Compound	System	Method	Remark	Result
one extra Ir atom in 7% F fluorosilicate glass (SiOF)	charge q = +3, EF − E_VBM = Eg/2, mean of the per-cell minimum-energy sites	PBEsol on r2SCAN geometries	not checked against measurements; the glass is a bond-switching model	solution energy (against bulk Ir) 12.03 eV; solution energy (against a free Ir atom) 3.65 eV
Cu(111) (clean surface)	ordered monolayer of the carboxylic acid C5H10O2 (R-COOH → RCOO* + ½ H2, R = butyl), areal density 3.64 nm⁻², 1-molecule supercell	rev-vdW-DF2	-	number of gauche bonds in the tails 0 per cell; mean number of bonds to the surface 2 per molecule; mean bond length from the molecule's O to the surface's Cu 2.00 Å
aqueous equilibrium [TeCl5]⁻ + Cl⁻ ⇌ [TeCl6]²⁻	-	DLPNO-CCSD(T)/CBS//B3LYP-D4 plus ωB97M-V/SMD solvation with no outer waters	the same calculation in ωB97M-V/SMD missed its lab check; the method's mean absolute error on like measurements is 9.5 log units	log10 of the binding constant at 25 °C 5.5
SiCl4 adsorbed on Si0.5Ge0.5(100) with OH on the Si and H on the Ge of each dimer, on alternate sides of the row	molecular adsorption, coverage 0.82 nm⁻²	r2SCAN+rVV10	one random arrangement of the alloy	deformation energy of the surface 0.01 eV; deformation energy of the adsorbate 0.00 eV; interaction energy of the deformed adsorbate and surface -0.37 eV; nonlocal dispersion term of the adsorption energy -0.24 eV; zero-point energy change on adsorption 0.01 eV; highest harmonic wavenumber of the adsorbate 613 cm-1
reaction SiCl3(NiPr2)(g) + e⁻ → SiCl3⁻(g) + NiPr2(g)	-	PBE0-D3(BJ)//ωB97X-D3(BJ)	not checked against measurements	thermochemical threshold energy at 0 K 1.11 eV
Ru(0001) with a quarter monolayer of atomic oxygen adsorbed at hcp hollows in a (2×2) arrangement	surface Ru atom (bonded to 9 Ru, and to N of the adsorbate; 1.1 Å below the adsorbate-free surface's top heavy atom) beside intact adsorbed NF3, adsorbed at an areal density of 0.99/nm²	RPBE ΔSCF on r2SCAN+rVV10 geometries	its lab check passed, but had no case like this; at best metastable, as a reacted form is lower	core-level Ru 3d5/2 binding energy (from the Fermi level, calibrated to one measured line) 279.64 eV; core-level Ru 3d5/2 binding-energy shift (relative to the substrate's own line) -0.35 eV
homogeneous gas reaction in which BCl3 and SiH3N(CH3)2 swap ligands to yield BCl2N(CH3)2 and SiH3Cl	-	ωB97X-D3(BJ)	-	B-N distance (new bond in the first product) 1.39 Å; B-N Mayer bond order (new bond in the first product) 1.48; Hirshfeld charge on the B in the first product 0.16 e; Si-Cl distance (new bond in the second product) 2.05 Å; Si-Cl Mayer bond order (new bond in the second product) 1.13; Hirshfeld charge on the Si in the second product 0.34 e
amorphous indium gallium oxide with an atomic In:Ga ratio of 1:5	Ga atom (with a share of the trapped electrons; neighbours O at 1.88, 1.94, 1.95 and 1.99 Å; nearest metal Ga at 2.81 Å; 2.07 Å from the defect) at an O vacancy holding one H (charge -1; as H on metal; the missing O was bonded to 1 In and 3 Ga; nearest metals Ga at 1.5 Å, Ga at 2.1 Å, Ga at 2.1 Å, In at 2.3 Å and In at 3.5 Å)	DFT (r2SCAN)	such values missed their lab check; a learned potential made the glass; metals trap two of the electrons, and in HSE06 such forms are almost never as stable as charge +1	quadrupole coupling C_Q of ⁷¹Ga -6.2 MHz; field-gradient asymmetry η 0.86